Computed values

* Sc4Hf2AlInC2 [I4/mmm, No. 139]: PBEsol formation energy from the elements -0.6 eV atom⁻¹
* C5N4 [R3c, No. 161], pressurized to 2 GPa: r²SCAN+D4 volume 12 Å^3/atom
* YHfPt4Ge2 (yttrium hafnium platinum germanide) [P-6m2, No. 187]: BEEF-vdW formation energy from the elements -0.9 eV atom⁻¹
* Zr-Ni-Ag compound ZrNi2Ag3 [P6/mmm, No. 191]: r²SCAN+rVV10 formation energy from the elements 0.2 eV atom⁻¹
* Y2S2BrI [Pmm2, No. 25]: HSE06+D3(BJ) formation energy from the elements -2.4 eV atom⁻¹
* Co2Cu5Ni [P2/m]: HSE06 (remark: doubtful: the cell isn't fully relaxed) theoretical band gap 0.0 eV
* SrMg2TeO6 [R-3, No. 148], pressurized to 2.5 GPa: PET-OMat-S+D3(BJ) (machine-learned potential) volume 13 Å^3/atom
* Sn2GeSi [R3m], -3% biaxial strain in the (0001) plane: r²SCANh (remark: doubtful) theoretical band gap 0.6 eV
* NbSe [P-6m2]: PBEsol volume 17 Å^3/atom
* SbPTeSe2 [Cm, No. 8], at the lattice parameters of SbAsTeSe2: HSE06+D3(BJ) theoretical smallest valence-to-conduction band gap at the same k-point 0.323 eV
* ordered AlP0.4As0.6 [C2, No. 5]: SevenNet-0 (machine-learned potential) VRH shear modulus G 36.75 GPa, isotropic Young's modulus in the Voigt–Reuss–Hill (VRH) scheme 95.70 GPa, Poisson's ratio (Hill) 0.302, estimated Vickers hardness (empirical correlation) 5.549 GPa, longitudinal sound velocity vl (polycrystalline) 6.436 km/s, transverse acoustic velocity vT in polycrystalline form 3.427 km/s
* Pd-Zn-Ag-Cu compound PdZnAgCu [P4mm, No. 99]: optB88-vdW (remark: doubtful: it relaxed to a cell whose proportions differ from the given one's by over 8%) density of states within about 0.2 eV of the Fermi energy 0.321 states/eV per atom, average band velocity magnitude at EF 8.252 10⁵ m/s
* half-Heusler TiPtGe [F-43m]: SevenNet-l3i5 (machine-learned potential) volume 18 Å^3/atom
* Sc2NiZn [P4/mmm]: PBEsol density of states within about 0.2 eV of the Fermi energy 0.638 states/eV per atom
* BaSbO3 [R-3, No. 148], (11-20) biaxial strain, ε = -2.25%: r²SCAN minimum optical phonon frequency ω_min at the Γ point (imaginary modes negative) 59.12 cm^-1
* Li2Ba2ZrS5 (lithium barium zirconium sulfide) [C2/m, No. 12], (001) biaxial strain, ε = -0.5%: PBEsol (remark: doubtful) static dielectric constant ε0 28